Computed values

1. bare monoclinic HfO2(-111), surface Hf atom (bonded to 6 O, and to As of the adsorbate; 1.1 Å below the adsorbate-free surface's top heavy atom) beside intact adsorbed AsH3, coverage 0.76 per nm²: HSE06 ΔSCF on r2SCAN+rVV10 geometries (remark: its lab check passed, but had no case like this; less sure for a transition metal in a compound) core-level Hf 4f7/2 binding-energy shift (relative to the substrate's own line) 0.21 eV